Within PET-MAD-S 1.6+D3(BJ) (machine-learned potential), CdPbP2 (space group I-42d) is found to have a single-crystal elastic constant C44 of 31.88 GPa, a maximum zone-centre vibrational frequency of the computational cell of 308.1 cm^-1, a Poisson's ratio from the Hill-averaged bulk and shear moduli of 0.331, a longitudinal sound speed in the polycrystalline material of 3.863 km s⁻¹, a shear sound speed (polycrystalline) of 1.940 km s⁻¹ and a θD from elastic constants of 217.0 K.

the barium niobium chromium oxide Ba3Nb2CrO9 (space group P-3m1) was studied in SevenNet-0 (machine-learned potential), where its single-crystal elastic constant C44 equals 67.82 GPa, its maximum zone-centre vibrational frequency of the computational cell equals 560.1 cm^-1, its Poisson's ratio from the Hill-averaged bulk and shear moduli equals 0.246, its longitudinal sound speed in the polycrystalline material equals 5.774 km s⁻¹, its shear sound speed (polycrystalline) equals 3.352 km s⁻¹ and its θD from elastic constants equals 459.9 K.

Ba2Ca2P2O (space group I4/mmm) was studied in SevenNet-0 (machine-learned potential), where its single-crystal elastic constant C44 equals 15.94 GPa, its maximum zone-centre vibrational frequency of the computational cell equals 242.6 cm^-1, its Poisson's ratio from the Hill-averaged bulk and shear moduli equals 0.314, its longitudinal sound speed in the polycrystalline material equals 4.450 km s⁻¹, its shear sound speed (polycrystalline) equals 2.320 km s⁻¹ and its θD from elastic constants equals 261.0 K.

the strontium calcium zinc silicide SrCa2Zn2Si2 (space group R-3m) was studied in MACE-MPA-0 (machine-learned potential), where its single-crystal elastic constant C44 equals 15.35 GPa, its Poisson's ratio from the Hill-averaged bulk and shear moduli equals 0.232, its longitudinal sound speed in the polycrystalline material equals 4.690 km s⁻¹, its shear sound speed (polycrystalline) equals 2.769 km s⁻¹ and its θD from elastic constants equals 305.8 K.

BeCd4S5 (space group I-4) was studied in PET-OMAD-S+D3(BJ) (machine-learned potential), where its single-crystal elastic constant C44 equals 31.33 GPa, its maximum zone-centre vibrational frequency of the computational cell equals 523.4 cm^-1, its Poisson's ratio from the Hill-averaged bulk and shear moduli equals 0.357, its longitudinal sound speed in the polycrystalline material equals 4.564 km s⁻¹, its shear sound speed (polycrystalline) equals 2.150 km s⁻¹ and its θD from elastic constants equals 259.3 K.

Within PET-OMAD-S (machine-learned potential), the magnesium yttrium germanide MgYGe (space group I4/mmm) is found to have a single-crystal elastic constant C44 of 42.39 GPa, a Poisson's ratio from the Hill-averaged bulk and shear moduli of 0.210, a longitudinal sound speed in the polycrystalline material of 5.202 km s⁻¹, a shear sound speed (polycrystalline) of 3.151 km s⁻¹ and a θD from elastic constants of 372.0 K.

Within DFT (PBEsol), CdHg3Se3Te (space group R3m) is found to have a single-crystal elastic constant C44 of 12.06 GPa, a Poisson's ratio from the Hill-averaged bulk and shear moduli of 0.369, a longitudinal sound speed in the polycrystalline material of 3.002 km s⁻¹, a shear sound speed (polycrystalline) of 1.368 km s⁻¹ and a θD from elastic constants of 147.4 K.

Within MACE-MPA-0 (machine-learned potential), the W-Rh compound WRh8 (space group I4/mmm) is found to have a single-crystal elastic constant C44 of 185.7 GPa, a Poisson's ratio from the Hill-averaged bulk and shear moduli of 0.275, a longitudinal sound speed in the polycrystalline material of 6.101 km s⁻¹, a shear sound speed (polycrystalline) of 3.397 km s⁻¹ and a θD from elastic constants of 463.0 K.

HfGeO4 (hafnium germanate) (space group I41/amd) was studied in MACE-MPA-0+D3(BJ) (machine-learned potential), where its single-crystal elastic constant C44 equals 77.39 GPa, its Poisson's ratio from the Hill-averaged bulk and shear moduli equals 0.332, its longitudinal sound speed in the polycrystalline material equals 6.506 km s⁻¹, its shear sound speed (polycrystalline) equals 3.265 km s⁻¹ and its θD from elastic constants equals 480.4 K.

Within PET-OMAD-S (machine-learned potential), InAl5P3As3 (space group P3m1) is found to have a single-crystal elastic constant C44 of 20.51 GPa and a Poisson's ratio from the Hill-averaged bulk and shear moduli of 0.361.

SrZnGa (space group P63/mmc) was studied in PET-OMat-S (machine-learned potential) (remark: doubtful: it relaxed to a cell whose proportions differ from the given one's by over 8%), where its single-crystal elastic constant C44 equals 24.46 GPa, its Poisson's ratio from the Hill-averaged bulk and shear moduli equals 0.266, its longitudinal sound speed in the polycrystalline material equals 3.541 km s⁻¹, its shear sound speed (polycrystalline) equals 2.001 km s⁻¹ and its θD from elastic constants equals 226.2 K.

Within MACE-MPA-0 (machine-learned potential), the yttrium gold oxide YAuO2 (space group R-3m) is found to have a single-crystal elastic constant C44 of 17.51 GPa and a Poisson's ratio from the Hill-averaged bulk and shear moduli of 0.369.

Within DFT-LDA, the cesium indium bromide Cs3InBr4 (space group I4/mmm) is found to have a single-crystal elastic constant C44 of 4.11 GPa, a maximum zone-centre vibrational frequency of the computational cell of 113.3 cm^-1, a Poisson's ratio from the Hill-averaged bulk and shear moduli of 0.328, a longitudinal sound speed in the polycrystalline material of 2.843 km s⁻¹, a shear sound speed (polycrystalline) of 1.438 km s⁻¹ and a θD from elastic constants of 140.9 K.

the zirconium nickel silicide ZrNi2Si2 (space group P4/nmm) was studied in PET-OMat-S (machine-learned potential), where its single-crystal elastic constant C44 equals 88.30 GPa, its Poisson's ratio from the Hill-averaged bulk and shear moduli equals 0.340, its longitudinal sound speed in the polycrystalline material equals 6.214 km s⁻¹, its shear sound speed (polycrystalline) equals 3.059 km s⁻¹ and its θD from elastic constants equals 427.2 K.

the Zr-Ni-Ag compound Zr2Ni2Ag (space group P4/mbm) was studied in SevenNet-l3i5 (machine-learned potential), where its single-crystal elastic constant C44 equals 41.26 GPa, its Poisson's ratio from the Hill-averaged bulk and shear moduli equals 0.365, its longitudinal sound speed in the polycrystalline material equals 4.839 km s⁻¹, its shear sound speed (polycrystalline) equals 2.232 km s⁻¹ and its θD from elastic constants equals 293.5 K.

the beryllium mercury zinc sulfide BeHgZn2S4 (space group R3m) was studied in MACE-MPA-0 (machine-learned potential), where its single-crystal elastic constant C44 equals 24.04 GPa, its Poisson's ratio from the Hill-averaged bulk and shear moduli equals 0.316, its longitudinal sound speed in the polycrystalline material equals 4.587 km s⁻¹, its shear sound speed (polycrystalline) equals 2.378 km s⁻¹ and its θD from elastic constants equals 290.7 K.

Within r²SCAN+rVV10, 2H-tungsten(IV) sulfide is found to have a single-crystal elastic constant C44 of 16.05 GPa and a Poisson's ratio from the Hill-averaged bulk and shear moduli of 0.211.

AgIn4 (space group I4/mmm) was studied in WC, where its single-crystal elastic constant C44 equals 2.66 GPa, its Poisson's ratio from the Hill-averaged bulk and shear moduli equals 0.448, its longitudinal sound speed in the polycrystalline material equals 2.672 km s⁻¹, its shear sound speed (polycrystalline) equals 0.818 km s⁻¹ and its θD from elastic constants equals 96.67 K.

Ga2S2Se (space group I41md) was studied in r2SCAN meta-GGA, where its single-crystal elastic constant C44 equals 24.02 GPa, its Poisson's ratio from the Hill-averaged bulk and shear moduli equals 0.216, its longitudinal sound speed in the polycrystalline material equals 4.048 km s⁻¹, its shear sound speed (polycrystalline) equals 2.436 km s⁻¹ and its θD from elastic constants equals 274.5 K.

Within SevenNet-0 (machine-learned potential), the Sc-Au-Cu compound Sc3Au2Cu (space group P4/mmm) is found to have a single-crystal elastic constant C44 of 21.09 GPa, a Poisson's ratio from the Hill-averaged bulk and shear moduli of 0.427, a longitudinal sound speed in the polycrystalline material of 3.679 km s⁻¹, a shear sound speed (polycrystalline) of 1.311 km s⁻¹ and a θD from elastic constants of 166.3 K.

Within PET-OMat-S (machine-learned potential), the barium hafnium arsenide BaHfAs2 (space group P63/mmc) is found to have a single-crystal elastic constant C44 of 49.14 GPa, a Poisson's ratio from the Hill-averaged bulk and shear moduli of 0.259, a longitudinal sound speed in the polycrystalline material of 3.947 km s⁻¹, a shear sound speed (polycrystalline) of 2.250 km s⁻¹ and a θD from elastic constants of 248.8 K.

the Ti-Mo-Au compound Ti2MoAu (space group Fm-3m) was studied in DFT (PBEsol), where its single-crystal elastic constant C44 equals 71.61 GPa, its Poisson's ratio from the Hill-averaged bulk and shear moduli equals 0.344, its longitudinal sound speed in the polycrystalline material equals 5.117 km s⁻¹, its shear sound speed (polycrystalline) equals 2.496 km s⁻¹ and its θD from elastic constants equals 333.8 K.

Within MACE-MPA-0 (machine-learned potential), ordered Mg0.5Zn0.5La (space group P4/mmm) is found to have a single-crystal elastic constant C44 of 32.59 GPa, a Poisson's ratio from the Hill-averaged bulk and shear moduli of 0.275, a longitudinal sound speed in the polycrystalline material of 3.558 km s⁻¹, a shear sound speed (polycrystalline) of 1.983 km s⁻¹ and a θD from elastic constants of 214.4 K.

Within MACE-MPA-0 (machine-learned potential), ordered W0.625Mo0.375 (space group R32) is found to have a single-crystal elastic constant C44 of 99.61 GPa, a Poisson's ratio from the Hill-averaged bulk and shear moduli of 0.383, a longitudinal sound speed in the polycrystalline material of 4.732 km s⁻¹, a shear sound speed (polycrystalline) of 2.063 km s⁻¹ and a θD from elastic constants of 274.6 K.

Within EAM (force field), Ti2MoNi (space group P4/mmm) is found to have a single-crystal elastic constant C44 of 87.53 GPa, a Poisson's ratio from the Hill-averaged bulk and shear moduli of 0.312, a longitudinal sound speed in the polycrystalline material of 5.720 km s⁻¹, a shear sound speed (polycrystalline) of 2.990 km s⁻¹ and a θD from elastic constants of 399.4 K.

the Co-Pt-Cu compound Co2Pt2Cu3 (space group R3m) was studied in EAM (force field), where its single-crystal elastic constant C44 equals 44.81 GPa and its Poisson's ratio from the Hill-averaged bulk and shear moduli equals 0.362.

Within MACE-MPA-0 (machine-learned potential), Ca5Ag4Zn (space group P4/mmm) is found to have a single-crystal elastic constant C44 of 20.90 GPa, a Poisson's ratio from the Hill-averaged bulk and shear moduli of 0.254, a longitudinal sound speed in the polycrystalline material of 3.530 km s⁻¹, a shear sound speed (polycrystalline) of 2.026 km s⁻¹ and a θD from elastic constants of 227.1 K.

the Ca-Pd-Sn compound CaPd12Sn3 (space group P4/mmm) was studied in MACE-MPA-0 (machine-learned potential), where its single-crystal elastic constant C44 equals 63.26 GPa and its Poisson's ratio from the Hill-averaged bulk and shear moduli equals 0.331.

Sc2Co2GeSi (space group P4mm) was studied in MACE-MPA-0 (machine-learned potential), where its single-crystal elastic constant C44 equals 54.41 GPa, its Poisson's ratio from the Hill-averaged bulk and shear moduli equals 0.263, its longitudinal sound speed in the polycrystalline material equals 5.768 km s⁻¹, its shear sound speed (polycrystalline) equals 3.270 km s⁻¹ and its θD from elastic constants equals 431.1 K.

the Zr-Mn compound Zr6Mn7 (space group R-3m) was studied in MACE-MPA-0 (machine-learned potential), where its single-crystal elastic constant C44 equals 22.55 GPa, its Poisson's ratio from the Hill-averaged bulk and shear moduli equals 0.382, its longitudinal sound speed in the polycrystalline material equals 4.222 km s⁻¹, its shear sound speed (polycrystalline) equals 1.847 km s⁻¹ and its θD from elastic constants equals 244.3 K.

Within PET-OMat-S (machine-learned potential), the ruthenium nickel silicide RuNi4Si10 (space group R-3m) is found to have a single-crystal elastic constant C44 of 37.19 GPa and a Poisson's ratio from the Hill-averaged bulk and shear moduli of 0.390.

Within PET-MAD-S 1.6 (machine-learned potential), the titanium palladium antimonide Ti3Pd4Sb4 (space group I-42m) is found to have a single-crystal elastic constant C44 of 46.30 GPa, a maximum zone-centre vibrational frequency of the computational cell of 232.1 cm^-1, a Poisson's ratio from the Hill-averaged bulk and shear moduli of 0.354, a longitudinal sound speed in the polycrystalline material of 4.453 km s⁻¹, a shear sound speed (polycrystalline) of 2.116 km s⁻¹ and a θD from elastic constants of 255.7 K.